Computed values

* Ho4Ni3Zn (Pmm2, no. 25): r2SCAN heat of formation -0.4 eV/atom